DFT results

## germanium selenide (GeSe), 2D slab
LDA results
lowest zone-center optical phonon frequency (negative if imaginary): 69.66 1/cm

## Mo₂SSe₃, 2D slab, biaxial strain ε_∥ = +2.25%
PBEsol results
lowest zone-center optical phonon frequency (negative if imaginary): 110.2 1/cm

## KNaCl₂ (space group P3̄m1), (0001) in-plane biaxial strain of -0.75%
PBE results
lowest zone-center optical phonon frequency (negative if imaginary): 93.48 1/cm
one-third of the trace of the high-frequency dielectric tensor: 2.408

## wurtzite InN (space group P63mc), +2.4% biaxial strain in the (0001) plane, other dimensions held
PBEsol results
lowest zone-center optical phonon frequency (negative if imaginary): 81.46 1/cm

## Zn₂TiSnO₆ (space group C2/m)
rigid-ion Morse (force field) results
lowest zone-center optical phonon frequency (negative if imaginary): 106.9 1/cm

## FePd₃B₄ (space group Cm)
MACE-MPA-0 (machine-learned potential) results
lowest zone-center optical phonon frequency (negative if imaginary): 38.42 1/cm

## Hf3Zr2Se10 (space group P-3m1), +0.5% biaxial strain in the (0001) plane
PBE+D3(BJ) results
lowest zone-center optical phonon frequency (negative if imaginary): 14.26 1/cm

## w-boron nitride (space group P6₃mc), (101̄0) in-plane biaxial strain of -2%
non-SCC DFTB (tight binding) results
lowest zone-center optical phonon frequency (negative if imaginary): 474.0 1/cm